{"compound": "hydroxylated m-HfO₂(1̄11) slab carrying 2.3 terminal OH and 2.3 bridging OH groups per square nanometre", "system": "reaction O-H* + SiH(NMe2)3 → O-SiH(NMe2)2* + HNMe2 (first ligand exchange), 1.31 nm² cell", "method": "transition-state theory on rev-vdW-DF2//r2SCAN+rVV10", "remark": "r2SCAN+rVV10 missed its lab check on barriers; a higher saddle may lie on the way", "log10(k/s⁻¹) from the adsorbed state at 100 °C": 6.0, "log10(k/s⁻¹) from the adsorbed state at 200 °C": 7.3, "log10(k/s⁻¹) from the adsorbed state at 300 °C": 8.1, "log10(k/s⁻¹) from the adsorbed state at 400 °C": 8.7}
{"compound": "α-cristobalite SiO2(101) with 4.9 NH2 per nm²", "system": "etch step (*O)3Si(NH2) + HF(g) + HF(g) → (*O)3SiF + HF(g) + NH3(g) (HF replacing NH2, with a second HF as the proton's relay), 1.63 nm² cell", "method": "transition-state theory on HSE06-D3(BJ)//r2SCAN+rVV10", "remark": "r2SCAN+rVV10 missed its lab check on barriers; the products lie above the transition state; the surface is metastable, as it has a lower form", "log10(k/s⁻¹) for barrier crossing from the adsorbed state at 25 °C": -0.1, "log10(k/s⁻¹) for barrier crossing from the adsorbed state at 250 °C": 5.7, "log10(k/s⁻¹) for barrier crossing from the adsorbed state at 600 °C": 8.8}
{"compound": "AlN(10-10), with one NH2 on each top Al and one H on each top N", "system": "reaction N-AlMe2* + NH2 → N-AlMe(CH2)* + NH3 (hydrogen abstraction by a radical; following N-H* + AlMe3 → N-AlMe2* + CH4; the grafted Al is bonded to one N and one NH2 of the surface), 0.93 nm² cell", "method": "transition-state theory on r2SCAN+rVV10", "remark": "not checked against measurements", "log10(k/s⁻¹) from the adsorbed state at 100 °C": 9.6}
{"compound": "silicon (100) surface in the 2×1 reconstruction with one fluorine atom at each end of every dimer", "system": "etch step (*Si)2(*SiF)SnF + HF(g) → (*Si)2SnF2 + *SiHF (HF breaking the Sn-Si dimer bond; Sn in place of the reacting Si atom), 1.18 nm² cell", "method": "transition-state theory on HSE06-D3(BJ)//r2SCAN+rVV10 with a ωB97M-V cluster correction", "remark": "r2SCAN+rVV10 missed its lab check on barriers", "log10(k/s⁻¹) for barrier crossing from the adsorbed state at 25 °C": -12.2, "log10(k/s⁻¹) for barrier crossing from the adsorbed state at 250 °C": -1.4, "log10(k/s⁻¹) for barrier crossing from the adsorbed state at 600 °C": 4.4}
{"compound": "amorphous InGaZnO4 with 6.9 OH per nm²", "system": "reaction O-H* + Sn(tBu)(NMe2)3 → O-Sn(tBu)(NMe2)2* + HNMe2 (first ligand exchange), 1.16 nm² cell", "method": "transition-state theory on r2SCAN+rVV10", "remark": "this method missed its lab check on barriers; a barrierless path may exist; one patch of a glass that a learned potential made", "log10(k/s⁻¹) from the adsorbed state at 100 °C": 8.3, "log10(k/s⁻¹) from the adsorbed state at 200 °C": 9.3, "log10(k/s⁻¹) from the adsorbed state at 300 °C": 10.0, "log10(k/s⁻¹) from the adsorbed state at 400 °C": 10.4}
{"compound": "NH₂/OH/NH-terminated a-Si₂N₂O (1.7, 3.4 and 3.4 groups/nm², respectively)", "system": "etch step (*NH)2(*O)SiF + HCl(g) → (*NH)2SiClF + *OH (HCl breaking the Si-O back bond), at the Si that starts bonded to F at 1.59, O at 1.64, N at 1.69 and N at 1.71 Å, whose 1.64 Å bond breaks, 1.18 nm² cell", "method": "transition-state theory on HSE06-D3(BJ)//r2SCAN+rVV10", "remark": "r2SCAN+rVV10 missed its lab check on barriers; a higher saddle may lie on the way; a proton is already shared or passed in the adsorbed state; its edge-sharing tetrahedra may be unusually reactive; one patch of a glass that a learned potential made; one site of one small amorphous model; the surface is metastable, as it has a lower form", "log10(k/s⁻¹) for barrier crossing from the adsorbed state at 25 °C": -20.1, "log10(k/s⁻¹) for barrier crossing from the adsorbed state at 250 °C": -5.8, "log10(k/s⁻¹) for barrier crossing from the adsorbed state at 600 °C": 1.8}
{"compound": "monoclinic ZrO₂(001) bearing 7.5 bridging OH per nm² (hydroxylated)", "system": "reaction O-H* + TaCl5 → O-TaCl4* + HCl (first ligand exchange), 1.07 nm² cell", "method": "transition-state theory on HSE06-D3(BJ)//r2SCAN+rVV10", "remark": "r2SCAN+rVV10 missed its lab check on barriers; a higher saddle may lie on the way; a lower path may exist; the products lie above the transition state; the saddle may be that of another motion", "log₁₀(k / s⁻¹), barrier crossed from an intermediate, 100 °C": -6.1, "log₁₀(k / s⁻¹), barrier crossed from an intermediate, 200 °C": -1.8, "log₁₀(k / s⁻¹), barrier crossed from an intermediate, 300 °C": 0.9, "log₁₀(k / s⁻¹), barrier crossed from an intermediate, 400 °C": 2.9}
{"compound": "clean (001) surface of germanium with 2×1 periodicity", "system": "reaction H2Se(g) → SeH* + H* (dissociative adsorption) at the two atoms of one dimer (bare Ge and bare Ge), 2.56 nm² cell", "method": "transition-state theory on HSE06-D3(BJ)//r2SCAN+rVV10", "remark": "r2SCAN+rVV10 missed its lab check on barriers", "log10(k/s⁻¹) from the adsorbed state at 300 °C": 10.5, "log10(k/s⁻¹) from the adsorbed state at 400 °C": 10.8, "log10(k/s⁻¹) from the adsorbed state at 500 °C": 11.0}
{"compound": "(010)-oriented β-Ga₂O₃ with a hydroxylated surface, 5.8 terminal and 5.8 bridge-bonded OH per nm²", "system": "reaction O-H* + AlMe3 → O-AlMe2* + CH4 (first ligand exchange), 1.37 nm² cell", "method": "transition-state theory on ωB97M-V//r2SCAN+rVV10", "remark": "r2SCAN+rVV10 missed its lab check on barriers", "log10(k/s⁻¹) from the adsorbed state at 100 °C": 5.1, "log10(k/s⁻¹) from the adsorbed state at 200 °C": 6.8, "log10(k/s⁻¹) from the adsorbed state at 300 °C": 7.9, "log10(k/s⁻¹) from the adsorbed state at 400 °C": 8.7}
{"compound": "otherwise clean GaAs(001) c(4x4)α", "system": "reaction AsH2C(CH3)3(g) + CH3* → AsHC(CH3)3* + CH4(g) (exchange with a surface group; the molecule's H atom bonds to the surface group's C atom, and the rest of the molecule stays on the surface) at a surface Ga atom, a neighbouring As bears H, the dimer is the middle one of its block, 1.28 nm² cell", "method": "transition-state theory on r2SCAN+rVV10", "remark": "not checked against measurements", "log10(k/s⁻¹) from the adsorbed state at 400 °C": 1.4, "log10(k/s⁻¹) from the adsorbed state at 550 °C": 3.4, "log10(k/s⁻¹) from the adsorbed state at 700 °C": 4.8}
{"compound": "otherwise adsorbate-free GaN(101̄0) surface", "system": "reaction Al(CH3)2* + H* → AlCH3* + CH4(g) (elimination from an adsorbed fragment; the group's CH3 leaves with the other site's H) at two bonded surface atoms (Ga-H and N-Al(CH3)2), 1.32 nm² cell", "method": "transition-state theory on RPBE//r2SCAN+rVV10", "remark": "not checked against measurements; the surface rearranged as it relaxed", "log10 of the rate coefficient in s⁻¹ for crossing the barrier from the path's starting point at 700 °C": 4.4, "log10 of the rate coefficient in s⁻¹ for crossing the barrier from the path's starting point at 900 °C": 6.0, "log10 of the rate coefficient in s⁻¹ for crossing the barrier from the path's starting point at 1100 °C": 7.2}
{"compound": "bare p(2×2)-reconstructed Si₀.₅Ge₀.₅(100) with buckled dimers", "system": "etch step (*Ge)(*GeF)(*Si)SiF → (*Ge)(*Si)SiF2 + *Ge (F moving from its neighbour; once the site has reacted with 1 F2), 1.22 nm² cell", "method": "transition-state theory on RPBE//r2SCAN+rVV10", "remark": "r2SCAN+rVV10 missed its lab check on barriers; one random arrangement of the alloy", "common logarithm of the barrier-crossing rate coefficient in s⁻¹ at 25 °C": -5.3, "common logarithm of the barrier-crossing rate coefficient in s⁻¹ at 250 °C": 2.6, "common logarithm of the barrier-crossing rate coefficient in s⁻¹ at 600 °C": 6.7}
{"compound": "pristine bixbyite In₂O₃(111)", "system": "etch step SOCl2(g) → Cl (on 2 In) + SOCl (on 1 In and 1 O), with the surface's In-O parted (SOCl2 breaking its S-Cl bond), 1.78 nm² cell", "method": "transition-state theory on HSE06-D3(BJ)//r2SCAN+rVV10", "remark": "not checked against measurements", "log10(k/s⁻¹) for barrier crossing from the adsorbed state at 25 °C": 7.7, "log10(k/s⁻¹) for barrier crossing from the adsorbed state at 250 °C": 9.9, "log10(k/s⁻¹) for barrier crossing from the adsorbed state at 600 °C": 11.0}
{"compound": "hydroxylated α-Al2O3(0001), with 15.3 bridging OH per nm²", "system": "reaction O-AlMeCl* + N2O → O-AlCl(OMe)* + N2 (oxidant's insertion; following O-H* + AlMe2Cl → O-AlMeCl* + CH4; the grafted Al is bonded to one O and two OH of the surface), 1.37 nm² cell", "method": "transition-state theory on HSE06-D3(BJ)//r2SCAN+rVV10", "remark": "not checked against measurements", "log10(k/s⁻¹) from the adsorbed state at 300 °C": -5.6, "log10(k/s⁻¹) from the adsorbed state at 400 °C": -3.0}
{"compound": "β-Si₃N₄(0001) slab capped with 6.0 NH₂/nm² and 6.0 NH/nm²", "system": "etch step (*N)2(*NH)SiCl + HF(g) → (*N)2(*NH)SiF + HCl(g) (HF replacing Cl), 1.50 nm² cell", "method": "transition-state theory on HSE06-D3(BJ)//r2SCAN+rVV10", "remark": "r2SCAN+rVV10 missed its lab check on barriers", "log10(k/s⁻¹) for barrier crossing from the adsorbed state at 25 °C": -17.9, "log10(k/s⁻¹) for barrier crossing from the adsorbed state at 250 °C": -4.4, "log10(k/s⁻¹) for barrier crossing from the adsorbed state at 600 °C": 2.8}
{"compound": "Nb(110) at a terrace loading of 7.3 F/nm²", "system": "etch step *NbOF + *F → NbOF2(g) (the Nb is an adatom, and takes F from the terrace), 1.23 nm² cell", "method": "transition-state theory on RPBE//r2SCAN+rVV10", "remark": "not checked against measurements; a higher saddle may lie on the way; a structure isn't fully relaxed; its electronic state is in doubt; the products lie above the transition state", "log10[k(25 °C)/s⁻¹] for crossing the barrier": 9.5, "log10[k(250 °C)/s⁻¹] for crossing the barrier": 11.3, "log10[k(600 °C)/s⁻¹] for crossing the barrier": 12.3}